| compound | symmetry | method | volumetric mass density [g/cm3] | cohesion energy [eV atom⁻¹] | DOS(EF) [per eV per atom] |
|---|---|---|---|---|---|
| CrPdS₂ | No. 166 | r2SCAN | 5.28 | 4.02 | 0.476 |